Mo(CO)₃/Mo(321) by rev-vdW-DF2 => d_min(Mo_ads-Mo_surf) 2.58 angstrom, d_min(C–Mo), adsorbate C to surface Mo 2.17 angstrom, d_min(O–Mo), adsorbate O to surface Mo 2.11 angstrom, longest molybdenum-carbon bond length in the adsorbate 2.20 angstrom, longest carbon-oxygen bond length in the adsorbate 1.41 angstrom
MoO2Br2 adsorbed on Mo/N-terminated β-Mo2N(001) by rev-vdW-DF2 => d_min(Mo_ads-Mo_surf) 2.72 angstrom, d_min(Br–Mo), adsorbate Br to surface Mo 2.62 angstrom, d_min(O–Mo), adsorbate O to surface Mo 1.98 angstrom, intra-adsorbate Mo–Br bond length 2.69 angstrom, longest molybdenum-oxygen bond length in the adsorbate 1.85 angstrom